First-principles data

AM05 gives BaAl4Se7 (Pc, No. 7) a heat of formation of -1.05 eV/atom.